DFT results

## Ti_Hf in the a-HfO2/a-SiO2 stack between TiN(001) contacts with 1.7 excess O per nm², 11.4 Å from the electrode's outer plane at interface 1 (with the amorphous HfO2) and 0.8 Å from the boundary between the oxides, in the amorphous HfO2, at a site bonded to 6 O, 8.6×10¹³ per cm²
LAK results
remark: one site in one model
defect-to-electrode electron transfer (Bader charge analysis): -0.53
charge state of the Ti atom by Bader charge partitioning: 2.05 e

## Ti at Hf's lattice site in an m-HfO2(010) stack between Mo(110) electrodes, interface 1, 2.6 Å from the electrode's outermost plane, site bonded to 1 Mo and 5 O, 9.4×10¹³ /cm²
DFT-r2SCAN results
remark: one site in one model
defect-to-electrode electron transfer (Bader charge analysis): -0.17
minimum bond length at the Ti atom (Ti–O bond): 1.950 Å
charge state of the Ti atom by Bader charge partitioning: 1.99 e